Task: estimate the RPBE//r²SCAN+rVV10 result for the reaction O-H* + (O)2Zr(NMe2)2* → (O)3Zr(NMe2)* + HNMe2 (later ligand exchange; following O-H* + Zr(NMe2)4 → O-Zr(NMe2)3* + HNMe2 and then O-H* + O-Zr(NMe2)3* → (O)2Zr(NMe2)2* + HNMe2; the grafted Zr is bonded to two O of the surface) on amorphous SiO₂ with 4.1×10¹⁴ OH/cm² (periodic surface cell, 1.45 nm²) (remark: not checked against measurements; one patch of a glass that a learned potential made).
Answer: reaction energy to separated products at the most favourable site found -0.36 eV